Computed values

Ba3SrSb2O9(10-1) surface [P-1]
functional: r2SCAN meta-GGA
remark: perhaps lowered by a distortion
surface energy γ: 1.09 J/m2

Y2CoGe4(115) surface [Amm2], spin polarisation off
functional: r2SCAN meta-GGA
surface energy γ: 1.22 J/m2

Cu2In2TeS3(30-1) surface [C2]
functional: r2SCAN+rVV10
surface energy γ: 0.60 J/m2

lithium aluminum selenide(101) surface [I-42d]
functional: r2SCAN+rVV10
surface energy γ: 0.66 J/m2

magnesium scandium sulfide thiospinel(210) surface
functional: r2SCAN meta-GGA
surface energy γ: 0.82 J/m2

MnAs2O6(10-11) surface [P-31m]
functional: r2SCAN meta-GGA
surface energy γ: 0.95 J/m2

NbW8(10-10) surface [R-3]
functional: r2SCAN meta-GGA
surface energy γ: 3.43 J/m2

Cu3Au-type Pd3Pb(110) surface
functional: r2SCAN meta-GGA
surface energy γ: 1.28 J/m2

Li4Sn3Se8(11-1) surface [C2/m]
functional: r2SCAN meta-GGA
surface energy γ: 0.21 J/m2

NiPd3S4(102) surface [P42/m], spin polarisation off
functional: r2SCAN meta-GGA
surface energy γ: 1.06 J/m2

Zr2NbSi2(210) surface [P4/mbm]
functional: r2SCAN meta-GGA
surface energy γ: 2.50 J/m2

Cs2PbTe3 [C2/m], (11-1) surface
functional: r2SCAN+rVV10
remark: perhaps lowered by a distortion
surface energy γ: 0.20 J/m2

Y3IrO(132) surface [Cmcm]
functional: r2SCAN+rVV10
surface energy γ: 1.27 J/m2

Ag3SbO4(310) surface [P-43n]
functional: r2SCAN meta-GGA
surface energy γ: 0.50 J/m2

RbCdGeAs2(110) surface [P-1]
functional: r2SCAN meta-GGA
surface energy γ: 0.31 J/m2

BaGaBi2(010) surface [C2/c]
functional: r2SCAN+rVV10
surface energy γ: 0.38 J/m2

Hf3Mn2Ga6(102) surface [Pmmn]
functional: r2SCAN meta-GGA
surface energy γ: 1.60 J/m2

Mn3Fe9Co(012) surface [P1]
functional: r2SCAN meta-GGA
surface energy γ: 2.48 J/m2

Ti3Ge(100) surface [I-4]
functional: r2SCAN+rVV10
surface energy γ: 2.12 J/m2

HfZr4TiSi4(201) surface [P4/m]
functional: r2SCAN meta-GGA
surface energy γ: 1.96 J/m2

Ca2Al2O5 [Ima2], (010) surface
functional: r2SCAN+rVV10
surface energy γ: 1.81 J/m2

MgNiIn(012) surface [Fddd], spin polarisation off
functional: r2SCAN meta-GGA
surface energy γ: 1.08 J/m2

Lu2Mn12P7(21-30) surface [P-6]
functional: r2SCAN meta-GGA
surface energy γ: 1.64 J/m2

Ti2Si(11-21) surface [P-62m]
functional: r2SCAN meta-GGA
surface energy γ: 2.16 J/m2